Calculated properties

* In1 P1 (F-43m), substitutional Si on the P site at the In-core undissociated 60° dislocation, Burgers vector 1/2⟨110⟩, line along ⟨110⟩, glide plane (111), core structure: glide set, with a 5/7 ring and a single period, one defect per 16.7 Å of line: r2SCAN shortest interatomic distance to Si at the core in charge state -1 2.57 Å, Loewdin partial charge of the silicon atom at the dislocation core, for overall defect charge -1 -0.26 e, distance from the dislocation core center to the most stable site, q = -1 3.3 Å, ΔV/V (Voronoi) of its most favorable site in the clean core (q = -1) 14.2 %